[PET-OMat-S (machine-learned potential)] HgSe3Sn2 (P-3m1): min. optical phonon freq. at Γ (imag. as negative) = -38.01 cm-1
[MACE-MPA-0 (machine-learned potential)] O2SnZn (P4/mmm): min. optical phonon freq. at Γ (imag. as negative) = -244.4 cm-1
[PBEsol] AgCuIn2 (Pmm2): min. optical phonon freq. at Γ (imag. as negative) = 38.09 cm-1
[PBEsol] AlGa2N3 (Immm): min. optical phonon freq. at Γ (imag. as negative) = 163.1 cm-1, mean high-frequency relative permittivity = 6.939
[rVV10] S4Se2V3 (P-3m1), using the Sn3S4Se2 cell parameters: min. optical phonon freq. at Γ (imag. as negative) = -193.4 cm-1
[Stillinger-Weber (force field)] Cd5S3Se2 (R3m): min. optical phonon freq. at Γ (imag. as negative) = 46.06 cm-1
[PBEsol] MgO2Zn (R-3m): min. optical phonon freq. at Γ (imag. as negative) = 164.4 cm-1, mean high-frequency relative permittivity = 4.030
[PET-MAD-S 1.6 (machine-learned potential)] Hf7Si8Zr (Pmmm): min. optical phonon freq. at Γ (imag. as negative) = -58.28 cm-1
[PBEsol] CdHgS2 (P3m1): min. optical phonon freq. at Γ (imag. as negative) = 32.71 cm-1
[SevenNet-l3i5 (machine-learned potential)] Ti2Fe4SnC (P4/mmm), at 2.5 GPa (remark: doubtful: it relaxed to a cell whose proportions differ from the given one's by over 8%): min. optical phonon freq. at Γ (imag. as negative) = -316.9 cm-1
[SevenNet-l3i5 (machine-learned potential)] WC-type VN (P-6m2), +3% uniaxial strain along [1-100], other dimensions held: min. optical phonon freq. at Γ (imag. as negative) = 418.5 cm-1
[MACE-MPA-0 (machine-learned potential)] Cd3Ga2Zn3 (Amm2): min. optical phonon freq. at Γ (imag. as negative) = 18.06 cm-1
[AM05] CdKSb (P4/nmm), +1.5% [110] uniaxial strain (remark: doubtful): min. optical phonon freq. at Γ (imag. as negative) = 36.35 cm-1
[PET-OMat-S (machine-learned potential)] AlGa3N4 (P3m1): min. optical phonon freq. at Γ (imag. as negative) = 109.6 cm-1
[PET-OMAD-S (machine-learned potential)] N3Sc2Y (I4/mmm): min. optical phonon freq. at Γ (imag. as negative) = 166.0 cm-1
[MACE-MPA-0 (machine-learned potential)] AlLa2O6Sc (P-6m2), using the Y2ScAlO6 cell parameters: min. optical phonon freq. at Γ (imag. as negative) = 84.53 cm-1